When Ba2Ag4InGe3 (P-4m2, No. 115) is calculated with r²SCAN+rVV10+SOC, the volume per atom is 23.5 Å³ per atom. When Cd6SSe2Te3 (Pmm2, No. 25) is calculated with r²SCANh, the theoretical bandgap is 1.50 eV. We ran PET-OMat-S (machine-learned potential) on V4TaC5 (I4/m, No. 87) and found that its shear modulus (VRH average) is 191.0 GPa, its modulus of elasticity (Hill average) is 465.8 GPa, its elastic modulus C11 is 558.7 GPa, its elastic modulus C12 is 142.1 GPa, its elastic modulus C13 is 124.7 GPa and its elastic modulus C33 is 589.5 GPa. We ran DFT (PBEsol) on Na3AuTe2 (I4132, No. 214) (under uniaxial strain of +1.2% in the [111] direction) and found that its ΔE vs. the undeformed cell is 0.214 meV/atom and its σ_uniaxial (tensile > 0) is 0.264 GPa. We ran r²SCAN-L on Ta5Nb3 (Im-3m, No. 229) (remark: doubtful) and found that its DOS near E_F (about ±0.2 eV) is 1.504 states/eV per atom. We ran r2SCAN meta-GGA on Pd5AuSb (P4/mmm, No. 123) and found that its volume per atom is 17.1 Å³ per atom. When Pt5Ni4Cu (P4/mmm, No. 123) is calculated with DFT (PBEsol), the DOS near E_F (about ±0.2 eV) is 1.419 states/eV per atom, the spin polarization near E_F is -35.59 %, the highest spin moment of any atom is 0.624 μ_B, the magnetocrystalline anisotropy K per atom (K > 0 for an easy axis) is 0.355 meV/atom, the MCA energy density (+ easy axis, − easy plane) is 4.403 MJ/m³ and the orbital moment m_orb of the most strongly magnetic element is 0.015 μ_B. When Rb6O2ClBr (Cmmm, No. 65) is calculated with WC, the volume per atom is 31.3 Å³ per atom.